Q: What does DFT-HSE06 give for Au<sub>2</sub>Lu [P6/mmm] (+1.2% uniaxial strain along [0001])?
A: The lowest ω<sub>opt</sub>(Γ) (< 0 if imaginary) is 47.10 cm^-1.